{"compound": "the reaction cyclo[C(CHCH2)CHCHCHCHCH]* + O* → cyclo[C(CHCH)CHCHCHCHCH]* + OH* on Mo(110)", "method": "RPBE//rev-vdW-DF2", "remark": "not checked against measurements", "reaction energy (each species adsorbed separately) [eV]": 0.89}
{"compound": "amorphous SiO2 with 4.1 OH per nm²", "system": "reaction O-H* + MoO2Cl2 → O-MoO2Cl* + HCl at a full inhibitor layer of (3-aminopropyl)triethoxysilane (bound by APTES + H* → SiC7H18NO2* + C2H6O; 1.4 per nm²), 1.45 nm² cell", "method": "HSE06-D3(BJ)//r²SCAN+rVV10", "remark": "not checked against measurements; one patch of a glass that a learned potential made; the slab has a lower form", "reaction energy (from the separated reactants to the adsorbed products) [eV]": -0.06}
{"compound": "the reaction ZnF2* → ZnF* + F* on Ru(0001)", "method": "RPBE//rev-vdW-DF2", "remark": "this method puts whole depositions too far uphill", "reaction energy (each species adsorbed separately) [eV]": -0.24}